[HSE06 hybrid DFT] m-ZrO2, gold on the zirconium site (Au_Zr), charge -2, spin 1/2, about C1 symmetry, nucleus: O with 1 Au at 2.09 Å and 3 Zr at 2.09 to 2.24 Å, 2.09 Å from the atom with the most spin: net p spin on the atom (in its PAW sphere) = 0.061 electrons